Computed values

Q: What does HSE06 on r2SCAN geometries give for Sn-doped rutile GeO<sub>2</sub> (P42/mnm) with 4.17% of the Ge sites substituted (1.5×10²¹ cm⁻³) (periodic array of neutral dopants, at the undoped r2SCAN lattice, no spin-orbit coupling) (remark: not checked against measurements)?
A: The energy shift of the top of the valence band on doping, with the cores of the host atoms lined up is -0.016 eV, the unfolded spectral weight of the valence band maximum is 99 %, the fraction of the valence band edge state on tin is 0.0 %, the doping-induced conduction band edge shift (aligned at the host cores) is 0.081 eV, the fraction of spectral weight preserved at the conduction band edge is 99 % and the CBM weight on Sn is 2.2 %.

Task: estimate the LAK on r2SCAN geometries result for In-site-doped In<sub>2</sub>O<sub>3</sub> (Ia-3) with [Pb]/([Pb] + [In]) = 3.12% (9.5×10²⁰ cm⁻³) (periodic array of neutral dopants, site beside 6 O, at the undoped r2SCAN lattice, site symmetry 2, no spin-orbit coupling) (remark: not checked against measurements; another form is close in energy, and other methods may prefer it; its carriers are neither clearly free nor bound).
Answer: energy shift of the top of the valence band on doping, with the cores of the host atoms lined up -0.027 eV, unfolded spectral weight of the valence band maximum 99 %, fraction of the valence band edge state on lead 0.1 % and spin splitting at the top of the valence band (E<sub>minority</sub> − E<sub>majority</sub>) 0.010 eV

Q: What does TASK on r2SCAN geometries give for ZnTe (F-43m) with In on 6.25% of the Zn sites (1.1×10²¹ cm⁻³) (periodic array of neutral dopants, at the undoped r2SCAN+rVV10 lattice, no spin-orbit coupling) (remark: not checked against measurements)?
A: The energy shift of the top of the valence band on doping, with the cores of the host atoms lined up is 0.016 eV, the unfolded spectral weight of the valence band maximum is 98 %, the fraction of the valence band edge state on indium is 0.7 % and the spin splitting at the top of the valence band (E<sub>minority</sub> − E<sub>majority</sub>) is 0.027 eV.

Task: estimate the TASK on r2SCAN geometries result for α-Ga<sub>2</sub>O<sub>3</sub> (R-3c) doped with Mo on 3.12% of the Ga sites (1.3×10²¹ cm⁻³) (periodic array of neutral dopants, at the undoped r2SCAN lattice, no spin-orbit coupling) (remark: not checked against measurements).
Answer: energy shift of the top of the valence band on doping, with the cores of the host atoms lined up -0.033 eV, unfolded spectral weight of the valence band maximum 96 %, fraction of the valence band edge state on molybdenum 0.1 %, spin splitting at the top of the valence band (E<sub>minority</sub> − E<sub>majority</sub>) 0.008 eV, doping-induced conduction band edge shift (aligned at the host cores) 0.097 eV and fraction of spectral weight preserved at the conduction band edge 97 %

Task: estimate the r2SCAN result for MgZnO2 (Pmc21) with Hf on 6.25% of the Zn sites (1.3×10²¹ cm⁻³) (ordered alloy, periodic array of neutral dopants, at the undoped r2SCAN lattice, no spin-orbit coupling) (remark: not checked against measurements).
Answer: energy shift of the top of the valence band on doping, with the cores of the host atoms lined up -0.071 eV, unfolded spectral weight of the valence band maximum 83 % and fraction of the valence band edge state on hafnium 0.1 %

Q: What does LAK on r2SCAN geometries give for β-Ga2O3 (C2/m) with P on 8.33% of the Ga sites (3.2×10²¹ cm⁻³) (periodic array of neutral dopants, site beside 4 O, at the undoped r2SCAN lattice, site symmetry m, no spin-orbit coupling) (remark: not checked against measurements; another form is close in energy, and other methods may prefer it)?
A: The energy shift of the top of the valence band on doping, with the cores of the host atoms lined up is -0.072 eV, the unfolded spectral weight of the valence band maximum is 74 % and the fraction of the valence band edge state on phosphorus is 0.2 %.

Q: What does LAK on r2SCAN geometries give for Se-doped SiGe (F-43m, 7.3×10²⁰ cm⁻³, 3.12% of Si sites substituted) (ordered alloy, periodic array of neutral dopants, at the undoped r2SCAN lattice, site symmetry -43m, no spin-orbit coupling) (remark: not checked against measurements; its carriers are neither clearly free nor bound)?
A: The energy shift of the top of the valence band on doping, with the cores of the host atoms lined up is -0.093 eV, the unfolded spectral weight of the valence band maximum is 97 % and the fraction of the valence band edge state on selenium is 2.0 %.

Task: estimate the HSE06 on r2SCAN+rVV10 geometries result for fluorine-doped 2H-MoS<sub>2</sub> (P63/mmc) at a doping concentration of 2.3×10²¹ cm⁻³ (6.25% of S sites) (bulk layered crystal, periodic array of neutral dopants, at the undoped r2SCAN+rVV10 lattice, site symmetry m, no spin-orbit coupling) (remark: not checked against measurements; another form is close in energy, and other methods may prefer it).
Answer: energy shift of the top of the valence band on doping, with the cores of the host atoms lined up -0.054 eV, unfolded spectral weight of the valence band maximum 95 %, fraction of the valence band edge state on fluorine 0.5 %, spin splitting at the top of the valence band (E<sub>minority</sub> − E<sub>majority</sub>) 0.049 eV, doping-induced conduction band edge shift (aligned at the host cores) 0.012 eV and fraction of spectral weight preserved at the conduction band edge 86 %

Q: What does LAK on r2SCAN geometries give for In-doped GaSb (F-43m, 5.5×10²⁰ cm⁻³, 3.12% of Ga sites substituted) (periodic array of neutral dopants, at the undoped r2SCAN+rVV10 lattice, no spin-orbit coupling) (remark: not checked against measurements)?
A: The energy shift of the top of the valence band on doping, with the cores of the host atoms lined up is 0.012 eV, the unfolded spectral weight of the valence band maximum is 99 %, the fraction of the valence band edge state on indium is 1.0 %, the doping-induced conduction band edge shift (aligned at the host cores) is 0.026 eV, the fraction of spectral weight preserved at the conduction band edge is 98 % and the CBM weight on In is 0.5 %.

Q: What does HSE06 on r2SCAN geometries give for the F-43m phase of AlSb with Si-for-Sb substitution at 6.25% of the Sb positions (doping level 1.1×10²¹ cm⁻³) (periodic array of neutral dopants, at the undoped r2SCAN+rVV10 lattice, no spin-orbit coupling) (remark: not checked against measurements)?
A: The energy shift of the top of the valence band on doping, with the cores of the host atoms lined up is 0.131 eV, the unfolded spectral weight of the valence band maximum is 99 %, the fraction of the valence band edge state on silicon is 3.6 %, the doping-induced conduction band edge shift (aligned at the host cores) is 0.062 eV, the fraction of spectral weight preserved at the conduction band edge is 99 % and the CBM weight on Si is 1.4 %.

Task: estimate the r2SCAN result for Cl-doped GaAs (F-43m, 6.9×10²⁰ cm⁻³, 3.12% of As sites substituted) (periodic array of neutral dopants, at the undoped r2SCAN lattice, site symmetry mm2, no spin-orbit coupling) (remark: not checked against measurements).
Answer: energy shift of the top of the valence band on doping, with the cores of the host atoms lined up -0.063 eV, unfolded spectral weight of the valence band maximum 88 %, fraction of the valence band edge state on chlorine 0.9 %, doping-induced conduction band edge shift (aligned at the host cores) 0.070 eV, fraction of spectral weight preserved at the conduction band edge 77 % and CBM weight on Cl 0.1 %

Q: What does r2SCAN give for La-doped InGaZnO<sub>4</sub> (R3m, 6.25% of In sites, 7.7×10²⁰ cm⁻³) (crystal with Ga and Zn in separate layers, periodic array of neutral dopants, at the undoped r2SCAN lattice, no spin-orbit coupling) (remark: not checked against measurements)?
A: The energy shift of the top of the valence band on doping, with the cores of the host atoms lined up is 0.008 eV, the unfolded spectral weight of the valence band maximum is 98 %, the fraction of the valence band edge state on lanthanum is 0.1 %, the doping-induced conduction band edge shift (aligned at the host cores) is 0.095 eV, the fraction of spectral weight preserved at the conduction band edge is 96 % and the CBM weight on La is 0.2 %.